Calculated properties

[optB88-vdW//rev-vdW-DF2] reaction Ta(CH3O)5(g) + 2 SiHCl3(g) → TaSi2(s) + 5 CO(g) + 11/2 H2(g) + 6 HCl(g) (remark: this method missed its lab check, putting depositions too far uphill): electronic reaction energy = 15.28 eV, reaction free energy with each gas at 1 bar (200 °C) = 4.95 eV, reaction free energy with each gas at 1 bar (300 °C) = 3.19 eV, reaction free energy with each gas at 1 bar (400 °C) = 1.43 eV
[r2SCAN+rVV10//rev-vdW-DF2] reaction NiCp(NO)(g) + Si2H6(g) → NiSi2(s) + 1/3 CpH(g) + 2/3 C2H2(g) + HCN(g) + CO(g) + 10/3 H2(g) (remark: this method missed its lab check, putting depositions too far uphill): electronic reaction energy = 0.23 eV, reaction free energy with each gas at 1 bar (200 °C) = -2.80 eV, reaction free energy with each gas at 1 bar (300 °C) = -3.36 eV, reaction free energy with each gas at 1 bar (400 °C) = -3.92 eV
[rev-vdW-DF2] the reaction 1/2 Rh(s) + N2O(g) → 1/2 RhO2(s) + N2(g) (remark: not checked against measurements): electronic reaction energy = -1.69 eV, reaction free energy with each gas at 1 bar (200 °C) = -1.63 eV, reaction free energy with each gas at 1 bar (300 °C) = -1.61 eV, reaction free energy with each gas at 1 bar (400 °C) = -1.59 eV
[r2SCAN+rVV10//rev-vdW-DF2] the reaction IrCp(CO)2(g) + 5/6 O3(g) → Ir(s) + 5/6 CpH(g) + 17/6 CO(g) + 5/6 O2(g) (remark: this method missed its lab check, putting depositions too far uphill): electronic reaction energy = -0.86 eV, reaction free energy with each gas at 1 bar (200 °C) = -2.91 eV, reaction free energy with each gas at 1 bar (300 °C) = -3.31 eV, reaction free energy with each gas at 1 bar (400 °C) = -3.69 eV